DFT-PBE gives W at the Mo position in orthorhombic MoFeAs₂ (Pmn2₁) (doped with 12.5% tungsten) an electronic density of states near the Fermi level (within about 0.4 eV) of 0.688 states/eV per atom, a spin polarization around the Fermi energy of -44.71 %, a M_tot per cell of 16.23 μB and a largest on-site spin moment of 1.953 μB.
PW91 predicts that Cl substituting for C (next to 1 Nb and 5 Ti) in Ti7NbC4 (R3m) (25% Cl) has an electronic density of states near the Fermi level (within about 0.4 eV) of 0.729 states/eV per atom.
PBEsol0 predicts that a (112̄0)-oriented rhombohedral CrNaSe₂ surface (R3̄m) (7.4 Å thick film) has an ionization potential (IP) of 5.47 eV.
MACE-MPA-0 (machine-learned potential) gives a neutral As-site vacancy (site 1 of 2) in monoclinic Al₄As₂PSb (Pm) (32-atom supercell, elemental reference states) a ΔEf of 3.13 eV.